Calculations on a surface Ru atom (bonded to H and 9 Ru, and to C of the adsorbate; 0.1 Å above the adsorbate-free surface's top heavy atom; one of 2 alike) beside reacted SiH3(NEt2) (split into C4H10NSi (on Ru) and 3 × H (on Ru)) on clean Ru(0001) surface (at a coverage of 0.99/nm²) with r²SCAN on r²SCAN+rVV10 geometries (remark: other products may be lower) yield an atoms-in-molecules (AIM) charge on Ru in the ground state of 0.18 e and a QTAIM charge of Ru in the presence of the core hole, including the hole's charge of -0.14 e.